Calculated properties

At the PET-OMAD-S (machine-learned potential) level, hexagonal TiHf8 [P6/mmm, no. 191] shows a C44 of 27.97 GPa, a frequency of the highest optical mode at Γ in the computed cell of 151.0 cm-1, a Hill-averaged Poisson ratio of 0.320, a longitudinal sound velocity vl (polycrystalline) of 3.503 km s⁻¹, a vt (polycrystal) of 1.802 km s⁻¹ and a ΘD (elastic) of 217.9 K.